Calculations on the reaction CH3CHCHC* → CH2CHCHC* + H* on Si-terminated HfSi(210) (axes b < c < a) with optB88-vdW//rev-vdW-DF2 (remark: the same calculation in rev-vdW-DF2 missed its lab check) yield an energy barrier for the surface reaction from the adsorbed initial state of 0.92 eV. With optB88-vdW//rev-vdW-DF2, we obtain for the reaction SiH3N(CH3)2* → N(CH3)2* + SiH3* on Si-terminated PtSi(011) (axes b < a < c) precovered with 3.8 N(CH3)2 per nm² (surface cell area 1.58 nm²) (remark: the same calculation in rev-vdW-DF2 missed its lab check on clean surfaces' barriers) an energy barrier for the surface reaction from the adsorbed initial state of 0.51 eV. With RPBE//rev-vdW-DF2, we obtain for the reaction Si2H6* → SiH3SiH2* + H* on Si-terminated tetragonal WSi2(112) precovered with 9.6 CO per nm² (1.24 nm² cell) (remark: the surface itself rearranges; the layer rearranges into a lower form than its reference; an adsorbed state may be short-lived; the layer has a lower arrangement that the search missed; counts from the reactant's rearranged layer; the search may have missed a lower arrangement of the layer; may include a further rebuilding of the surface; the layer is metastable; the reactant is unbound in this method, so this means little; the top lies below the separated reactants or products) an energy barrier for the surface reaction from the adsorbed initial state of 1.25 eV. With RPBE//rev-vdW-DF2, we obtain for scission of surface-bound Rh(CH₂CHCH₂)(CO)₂ into surface-bound Rh(CH₂CHCH₂)(CO) and CO on Rh(111) predosed with O to 7.9 atoms/nm² (surface cell area 1.01 nm²) (remark: the layer rearranges into a higher form than its reference, and a lower one may exist; the saddle has no imaginary mode on a rigid slab; the search may have missed a lower arrangement of the layer) an energy barrier for the surface reaction from the adsorbed initial state of 0.45 eV. Calculations on the reaction CH3NC(CH3)(O)O* → CH3NC(CH3)O* + O* on Cu(111) with RPBE//rev-vdW-DF2 yield an energy barrier for the surface reaction from the adsorbed initial state of 0.07 eV. With optB88-vdW//rev-vdW-DF2, we obtain for CH_ad → Cad + H_ad on Si/Ti-terminated Ti₅Si₃(0001) (remark: the same calculation in rev-vdW-DF2 missed its lab check; the program warned about an electronic state) an energy barrier for the surface reaction from the adsorbed initial state of 0.89 eV. With RPBE//rev-vdW-DF2, we obtain for AlCl₂* → AlCl* + Cl* on Al/Cu-terminated η2-CuAl(001) (axes b < c < a) an energy barrier for the surface reaction from the adsorbed initial state of 0.23 eV. With optB88-vdW//rev-vdW-DF2, we obtain for adsorbed CF₂CCHC(CF₂)OH → adsorbed CF₂CCHC(CF₂)O + adsorbed H on θ-CuAl₂(101) with Al/Cu termination (remark: the same calculation in rev-vdW-DF2 missed its lab check) an energy barrier for the surface reaction from the adsorbed initial state of 0.55 eV and a transition-state energy relative to the gas-phase reactant of -1.88 eV. Calculations on the reaction O2* → 2 O* on Ir(111) precovered with 3.1 acac per nm² (1.61 nm² cell, acac: acetylacetonate) with RPBE//rev-vdW-DF2 (remark: the layer rearranges into a lower form than its reference; an adsorbed state may be short-lived; the layer has a lower arrangement that the search missed; counts from the reactant's rearranged layer; the search may have missed a lower arrangement of the layer) yield an energy barrier for the surface reaction from the adsorbed initial state of 0.09 eV. With rev-vdW-DF2, we obtain for the reaction Ru(cymene)(chd)* → Ru(chd)* + cymene* on Ru(10-15) precovered with 0.6 cymene per nm² (1.69 nm² cell, chd: 1,3-cyclohexadiene, cymene: p-cymene) (remark: this method missed its lab check on clean surfaces' barriers; an adsorbate's ring lies on the surface, and has nearly left its metal; it may split as it lands; the barrier may be far too high, as the path may not begin at the reactant's lowest pose; the search may have missed a lower arrangement of the layer) an energy barrier for the surface reaction from the adsorbed initial state of 0.81 eV. Calculations on CH₂CHCH₂ transfer from adsorbed Al(CH₃CH(CH₂)CH₃)(CH₂CHCH₂) to the Al-terminated Ni₂Al₃(10-11) surface leaving adsorbed Al(CH₃CH(CH₂)CH₃) with RPBE//rev-vdW-DF2 (remark: the saddle has no imaginary mode on a rigid slab; the barrier may be too low, as DFT didn't follow the whole path) yield an energy barrier for the surface reaction from the adsorbed initial state of 0.02 eV. Calculations on the elementary step SiH₃CH₃* → SiH₂CH₃* + H* on CoSi₂(111) (Si termination) with acac pre-adsorbed at 3.4 per nm² (1.49 nm² cell, acac: acetylacetonate) with rev-vdW-DF2 (remark: this method missed its lab check on clean surfaces' barriers; the surface itself rearranges; the layer has a lower arrangement that the search missed) yield an energy barrier for the surface reaction from the adsorbed initial state of 0.96 eV. Calculations on the elementary step Si₃H₈* → H* + SiH₃SiH₂SiH₂* on an Si-terminated MnP-type RhSi(011) slab (lattice setting b < a < c) carrying 12.6 preadsorbed Si per nm² (surface cell area 1.58 nm²) with RPBE//rev-vdW-DF2 (remark: the search may have missed a lower arrangement of the layer; the reactant is unbound in this method, so this means little) yield an energy barrier for the surface reaction from the adsorbed initial state of 0.38 eV. Calculations on the reaction Al(Me-amd)(CH3)* → Al(CH3)* + Me-amd* on Co(0001) (Me-amd: N,N'-dimethylacetamidinate) with RPBE//rev-vdW-DF2 yield an energy barrier for the surface reaction from the adsorbed initial state of 0.41 eV. With RPBE//rev-vdW-DF2, we obtain for the reaction Ru(dmbd)(CO)3* → Ru(CH3C(CH2)C(CH2)CH2)(CO)3* + H* on Al-terminated RuAl(100) precovered with 1.2 dmbd per nm² (1.61 nm² cell, dmbd: 2,3-dimethylbutadiene) (remark: the barrier may be far too high, as the path may not begin at the reactant's lowest pose; the reactant is unbound in this method, so this means little) an energy barrier for the surface reaction from the adsorbed initial state of 1.97 eV. With optB88-vdW//rev-vdW-DF2, we obtain for surface AlH(CH₃)₂ splitting into AlH(CH₃) and CH₃, all adsorbed, on Al/Sc-terminated Al₃Sc(111) precovered with 3.0 C5H5 (Cp) per nm² (surface cell area 2.03 nm²) (remark: the same calculation in rev-vdW-DF2 missed its lab check on clean surfaces' barriers; the surface itself rearranges; may include a further rebuilding of the surface) an energy barrier for the surface reaction from the adsorbed initial state of 0.78 eV, a reverse activation energy relative to the separately adsorbed products of 0.95 eV and a transition-state energy relative to the gas-phase reactant of -0.64 eV.